Computed values

Formula; Space group; System; Method; Remark; Calculated band gap without the fault [eV]
Si; Fd-3m, #227; hexagonal stacking inclusion, four layers thick, on (111), both faces together, repeated every 50 Å; r2SCAN meta-GGA; not checked against measurements; 0.774
Se1 Zn1; F-43m, #216; (110) APB, after sliding sideways from the ideal structure, under 2% tensile biaxial strain in the plane, repeated every 30 Å; TASK on r²SCAN geometries; not checked against measurements; 2.684